{"formula": "aqueous cleavage of the Si-O bond of Si(OH)3-OH by water (helped by ethylenediamine)", "case": "microsolvated by 3 extra waters, 1 mol/L etchant, associative route, not the most favorable path found", "xc": "ωB97M-V/C-PCM//B3LYP-D4", "remark": "this method missed its lab check", "Gibbs free energy of activation ΔG‡ at 25 °C for the greatest climb from the reactants or any previously reached minimum [kJ mol⁻¹]": 54.4}
{"formula": "Bi/Ta(110), single adatom at a close-packed step", "xc": "DFT-PBEsol", "remark": "the same calculation in r2SCAN+rVV10 missed its lab check on metal adatoms", "adatom binding energy at the foot of the step, relative to the free atom (negative if bound) [eV]": -5.130}
{"formula": "hafnium mononitride", "sg": "Fm3̄m", "case": "interstitial Fe diffusion", "xc": "DFT-r2SCAN", "remark": "not checked against measurements", "3D migration barrier [eV]": 0.21, "solution energy at the highest saddle point, relative to bulk Fe [eV]": 7.74, "energy of the true interstitial relative to the lowest-energy configuration, in which it occupies a host site [eV]": 0.10, "migration barrier for purely interstitial diffusion, without occupying a host lattice site [eV]": 0.11}
{"formula": "bare Ti(0001) surface", "case": "ordered monolayer of the carboxylic acid C5H10O2 (R-COOH → RCOO* + ½ H2, R = butyl), 3.85 molecules per square nanometre, with 2 in the computational cell", "xc": "optB88-vdW on rev-vdW-DF2 geometries", "remark": "not checked against measurements; r2SCAN+rVV10's magnetism here may be an artefact; noisy by about 0.05 eV", "work function of the bare surface [eV]": 4.58}
{"formula": "purple gold", "sg": "Fm3̄m", "case": "Nb-for-Al substitution, chemical potentials bounded by the elemental phases or spontaneous vacancy formation, competing compounds not considered", "xc": "PBEsol on r2SCAN geometries", "remark": "not checked against measurements", "dissolution energy of Nb from bulk Nb (Au-rich) [eV]": 1.13, "dissolution energy of Nb from bulk Nb (Al-rich) [eV]": 1.81}
{"formula": "GaP (F-43m) at a substitutional Si doping level of 3.9×10²⁰ cm⁻³ (Ga-site dopant fraction x = 1.56%)", "case": "neutral dopants in a periodic supercell, undoped r2SCAN lattice parameters, without SOC", "xc": "TASK on r2SCAN geometries", "remark": "the same calculation in HSE06 missed its lab check; the sampled k-points may miss some valleys", "height of the Fermi level above the valence band top [eV]": 2.441, "electron optical mass [m₀]": 0.382, "intraband plasma frequency [eV]": 1.18}
{"formula": "CH₃O adsorbate on Rh(111) with an existing adlayer of 1.9 C5H4Me per nm²", "case": "slab area 1.57 × 10⁻¹⁴ cm² per cell", "xc": "rev-vdW-DF2", "net Bader charge of the adsorbate [e]": -0.46, "adsorption-induced work function change [eV]": -0.14, "top harmonic vibrational frequency of the adsorbed species [cm⁻¹]": 2968}
{"formula": "zinc-blende InP", "sg": "F-43m", "case": "Cd on In's site next to Cd on In's site, charge -1, spin 1/2, about C2v symmetry, nucleus: P with 2 In at 2.52 Å and 2 Cd at 2.60 Å, with the most spin", "xc": "DD-PBE0 on HSE06 geometries", "remark": "probably depends on the cell's size; the isotropic part lacks core polarization", "isotropic hfcc a(³¹P) [MHz]": 28.2, "dipolar ³¹P hyperfine coupling T (A∥ = A_iso + 2T) [MHz]": 88.8}
{"formula": "osmium", "sg": "P6₃/mmc", "case": "vacancy-assisted Nb migration, substitutional on the Os site, paired with V_Os", "xc": "DFT-r2SCAN", "remark": "this method missed its lab check on differences between solutes", "Ea for diffusion, equilibrium cv [eV]": 6.27, "activation energy for diffusion with a frozen-in vacancy concentration [eV]": 3.00}
{"formula": "tetragonal SrTiO3", "sg": "I4/mcm", "case": "interstitial H, charge +1, C1 but nearly C2v symmetry, local vibrational mode: the 2nd highest of 2, a bend or wag of H across its bond to O", "xc": "RPBE at r2SCAN's lattice", "remark": "the perfect host has unstable modes in r2SCAN", "ω_harm [cm⁻¹]": 946}
{"formula": "B-niobium(V) oxide", "sg": "C2/c", "case": "Re-for-Nb substitution", "xc": "DFT-HSE06", "remark": "spin-orbit coupling matters here, and is left out; less sure for a partly filled d or f shell; the host's gap is unsure", "(1+/2+) charge transition level above the VBM [eV]": 2.61, "(1+/2+) charge transition level below the CBM [eV]": 1.47}
{"formula": "rutile stannic oxide", "sg": "P4₂/mnm", "case": "complex of a N-for-O substitution and a N-for-O substitution, charge +1, spin 1/2, about C1 symmetry, nucleus: N with 1 N at 1.42 Å and 2 Sn at 2.09 to 2.13 Å, part of the defect and with the most spin", "xc": "DFT-HSE06", "remark": "this charge is never the stable one", "net p-electron spin within the atom's projector augmented-wave sphere [electrons]": 0.452}
{"formula": "SiO2 on Si0.5Ge0.5(001) strained to Si", "case": "Si dangling bond (backed by two Si and one Ge, a model of the Pb1 centre) near the interface, 1.0 Å into the Si0.5Ge0.5 from interface 1, total charge 0, reaction: Si• + H2O → Si-OH + H", "xc": "LC-ωPBE", "remark": "one path at one site in one model; the bonds that change differ from those named; the released atom ends up bonded, not free; an end point may not be fully relaxed; not checked against measurements", "forward activation energy [eV]": 1.83}
{"formula": "clean cubic TaN(100) in a distorted geometry", "case": "C atom (bonded to 2 C and 2 Co) of intact adsorbed dicobalt hexacarbonyl tert-butylacetylene, adsorption density 0.65 nm⁻²", "xc": "RPBE ΔSCF on r2SCAN+rVV10 geometries", "remark": "its lab check passed, but had no case like this; the thin slab distorts; the surface is metastable, as it has a lower form; a lower magnetic state wasn't used; partly dissociated, with a bond stretched by over 18%; the slab is probably too thin, so it may be 0.4 eV off", "C 1s binding energy (referenced to the Fermi level, calibrated to one measured line) [eV]": 283.67}
{"formula": "(001)-oriented m-Hf₀.₅Zr₀.₅O₂ (P21/c) between two iridium (110) electrodes shorted to each other", "case": "8 cation planes thick, ordered alloy, clamped to the polar phase's lattice, twofold axis a along the polar phase's long axis, fcc Ir strained to fit the film, abrupt single-domain model", "xc": "RPBE on r2SCAN+rVV10 geometries", "remark": "not checked against measurements", "out-of-plane electric field strength in the film [MV/cm]": 0.0}
{"formula": "palladium", "sg": "Fm3̄m", "case": "fully relaxed (111)[1̄1̄2] shear deformation", "xc": "RPBE", "remark": "past the first instability in r2SCAN", "true shear stress τ at γ = 31.5% [GPa]": 5.95}